Simulation summary

hydrogen arsenide (AsH3) (space group Ama2, #40) was studied in DFT-LDA (remark: doubtful: it relaxed to a cell whose proportions differ from the given one's by over 8%), where its cell volume per atom equals 13 Å³ per atom. Within vdW-DF-C09, Al4AsSb3 (space group I-42m, #121) is found to have an enthalpy of formation of -0.2 eV per atom. ZrW2AlC2 (space group P6_3/mmc, #194) (on the lattice of TiW2AlC2) was studied in DFT (PBEsol), where its calculated bandgap energy equals 0.0 eV. rhombohedral perovskite BiAlO3 (+1.2% uniaxial strain along [11-20]) was studied in HSE06 hybrid DFT, where its cell volume per atom equals 11 Å³ per atom.